First-principles data

r2SCAN predicts that a Ga atom (neighbours O at 1.79, 1.83, 1.89 and 1.89 Å; nearest metal Ga at 3.00 Å; 4.53 Å from the defect) at an O vacancy holding one H (charge 0; as H on metal; the missing O was bonded to 2 Ga and 1 Zn; nearest metals Ga at 1.8 Å, Ga at 2.0 Å, Zn at 2.4 Å, Ga at 3.1 Å and Ga at 3.1 Å) in amorphous Ga-Zn oxide (Ga:Zn = 5:1) (remark: not checked against measurements; a learned potential made the glass; this method's Ga and In couplings were 30 to 70% too small in two measured radicals; the isotropic part lacks core polarization; this form is never the stable one in HSE06) has an a$_{iso}$ for ⁶⁹Ga of 57.8 MHz, a principal value of A(⁶⁹Ga) with the smallest magnitude of 54.0 MHz, a gallium-69 principal hyperfine parameter A of intermediate magnitude of 54.8 MHz and a largest-magnitude ⁶⁹Ga A-tensor principal component of 64.7 MHz.
LAK on r²SCAN geometries gives a Ga atom (neighbours O at 1.84, 1.89 and 1.89 Å; nearest metal Zn at 2.95 Å; 1.84 Å from the defect) with the most spin in its sphere at an O vacancy (charge +1; the missing O was bonded to 1 Ga and 2 Zn; nearest metals Ga at 1.8 Å, Zn at 2.1 Å, Zn at 2.1 Å, Zn at 3.2 Å and Zn at 3.5 Å) in amorphous InGaZnO$_4$ generated with a cooling rate of 3 K/ps (remark: not checked against measurements; a learned potential made the glass; the isotropic part lacks core polarization; this form is never the stable one in HSE06) an a$_{iso}$ for ⁶⁹Ga of 2335 MHz, a principal value of A(⁶⁹Ga) with the smallest magnitude of 2257 MHz, a gallium-69 principal hyperfine parameter A of intermediate magnitude of 2257 MHz and a largest-magnitude ⁶⁹Ga A-tensor principal component of 2491 MHz.
r2SCAN predicts that a Ga atom (neighbours O at 1.91, 1.92 and 1.93 Å; H at 1.73 Å; nearest metal Zn at 2.61 Å; 1.73 Å from the defect) with the most spin in its sphere at an O vacancy holding one H (charge 0; as H on metal; the missing O was bonded to 2 Ga and 1 Zn; nearest metals Ga at 1.8 Å, Zn at 2.0 Å, Ga at 2.4 Å, Zn at 2.5 Å and Zn at 3.1 Å) in amorphous In-Ga-Zn oxide (In:Ga:Zn = 1:3:6) (remark: not checked against measurements; a learned potential made the glass; it may ionize in a larger cell; this method's Ga and In couplings were 30 to 70% too small in two measured radicals; the isotropic part lacks core polarization; this form is never the stable one in HSE06) has an a$_{iso}$ for ⁶⁹Ga of 1021 MHz, a principal value of A(⁶⁹Ga) with the smallest magnitude of 965 MHz, a gallium-69 principal hyperfine parameter A of intermediate magnitude of 967 MHz and a largest-magnitude ⁶⁹Ga A-tensor principal component of 1131 MHz.
r2SCAN gives a Ga atom (neighbours O at 1.91, 1.91, 1.95, 1.98 and 2.04 Å; H at 1.91 Å; nearest metal Ga at 2.79 Å; 1.91 Å from the defect) at interstitial H (charge 0; as H on metal; nearest metals Zn at 1.7 Å, Ga at 1.9 Å, Ga at 2.6 Å, Zn at 2.8 Å and Ga at 3.4 Å) in amorphous oxide of Ga and Zn in the atomic ratio 2:1 (remark: a learned potential made the glass; the structure isn't a minimum in HSE06; this method's Ga and In couplings were 30 to 70% too small in two measured radicals; the isotropic part lacks core polarization; this form is never the stable one in HSE06) an a$_{iso}$ for ⁶⁹Ga of -132 MHz, a principal value of A(⁶⁹Ga) with the smallest magnitude of -113 MHz, a gallium-69 principal hyperfine parameter A of intermediate magnitude of -140 MHz and a largest-magnitude ⁶⁹Ga A-tensor principal component of -144 MHz.
LAK on r²SCAN geometries predicts that a Ga atom (neighbours O at 1.87, 1.90, 1.99 and 2.01 Å; nearest metal Ga at 2.75 Å; 2.1 Å from the defect) with the most spin in its sphere at interstitial H (charge 0; as a hydroxyl; nearest metals Ga at 2.1 Å, Ga at 2.5 Å, Ga at 2.6 Å, Ga at 3.0 Å and Ga at 3.0 Å) in amorphous Ga2O3 (remark: not checked against measurements; a learned potential made the glass; it may ionize in a larger cell; the isotropic part lacks core polarization; this form is never the stable one in HSE06) has an a$_{iso}$ for ⁶⁹Ga of 2612 MHz, a principal value of A(⁶⁹Ga) with the smallest magnitude of 2543 MHz, a gallium-69 principal hyperfine parameter A of intermediate magnitude of 2543 MHz and a largest-magnitude ⁶⁹Ga A-tensor principal component of 2751 MHz.
r2SCAN predicts that a Ga atom (neighbours O at 1.82, 1.89 and 1.91 Å; nearest metal Ga at 2.89 Å; 1.87 Å from the defect) with the most spin in its sphere at an O vacancy (charge +1; the missing O was bonded to 4 Ga; nearest metals Ga at 1.9 Å, Ga at 2.1 Å, Ga at 2.4 Å, Ga at 2.4 Å and Ga at 3.2 Å) in amorphous oxide of In and Ga in the atomic ratio 1:5 (remark: not checked against measurements; a learned potential made the glass; this method's Ga and In couplings were 30 to 70% too small in two measured radicals; the isotropic part lacks core polarization; this form is never the stable one in HSE06) has an a$_{iso}$ for ⁶⁹Ga of 2501 MHz, a principal value of A(⁶⁹Ga) with the smallest magnitude of 2428 MHz, a gallium-69 principal hyperfine parameter A of intermediate magnitude of 2431 MHz and a largest-magnitude ⁶⁹Ga A-tensor principal component of 2644 MHz.
r2SCAN gives a Ga atom (neighbours O at 1.83, 1.85 and 1.86 Å; nearest metal Ga at 3.02 Å; 1.81 Å from the defect) at an O vacancy (charge +1; the missing O was bonded to 2 Ga and 1 Zn; nearest metals Ga at 1.8 Å, Ga at 1.9 Å, Zn at 2.7 Å, Ga at 3.5 Å and Zn at 3.6 Å) in a-InGaZnO (In:Ga:Zn = 1:3:2) (remark: not checked against measurements; a learned potential made the glass; this method's Ga and In couplings were 30 to 70% too small in two measured radicals; the isotropic part lacks core polarization; this form is never the stable one in HSE06) an a$_{iso}$ for ⁶⁹Ga of 816 MHz, a principal value of A(⁶⁹Ga) with the smallest magnitude of 763 MHz, a gallium-69 principal hyperfine parameter A of intermediate magnitude of 765 MHz and a largest-magnitude ⁶⁹Ga A-tensor principal component of 919 MHz.